Computed values

Calculations on γ-CuMoO4 (P-1, triclinic) with r2SCAN shifted to the HSE06 gap yield a refractive index at 589 nm (at 29° from b) of 2.11, a refractive index at 589 nm (at 29° from a) of 2.28 and a refractive index at 589 nm (at 61° from c) of 2.42.
With r2SCAN+rVV10 shifted to the HSE06 gap, we obtain for C14H14Sn (P-1, triclinic) a refractive index at 589 nm (at 23° from b) of 1.65, a refractive index at 589 nm (at 22° from c) of 2.12 and a refractive index at 589 nm (at 28° from a) of 2.15.
Calculations on C13H13NO4 (P-1) with r2SCAN+rVV10 shifted to the HSE06 gap yield a refractive index at 589 nm (at 26° from b) of 1.53, a refractive index at 589 nm (at 9° from c) of 1.96 and a refractive index at 589 nm (at 30° from a) of 1.99.
Calculations on sodium protactinium niobium nitride (Na3Pa2NbN6) (C2/m, monoclinic) with r2SCAN shifted to the HSE06 gap yield a refractive index at 589 nm (perpendicular to the ab plane) of 2.34, a refractive index at 589 nm (along a) of 3.07 and a refractive index at 589 nm (along b) of 3.07.
Calculations on SrSnTeO6 (P312, trigonal) with r2SCAN shifted to the HSE06 gap yield a refractive index at 589 nm (across c) of 1.83 and a refractive index at 589 nm (along c) of 1.78.
Calculations on cobalt palladium oxide (CoPd3O6) (Cmmm, orthorhombic) with r2SCAN+U shifted to the HSE06 gap yield a refractive index at 589 nm (along a) of 3.96, a refractive index at 589 nm (along b) of 4.13 and a refractive index at 589 nm (along c) of 3.96.
With r2SCAN+U+rVV10 shifted to the HSE06 gap, we obtain for Pb3MnCl8 (C222) a refractive index at 589 nm (along a) of 2.02, a refractive index at 589 nm (along b) of 1.99 and a refractive index at 589 nm (along c) of 2.09.
With r2SCAN shifted to the HSE06 gap, we obtain for GdAmV2O8 (I-4m2) a refractive index at 589 nm (across c) of 2.02 and a refractive index at 589 nm (along c) of 2.18.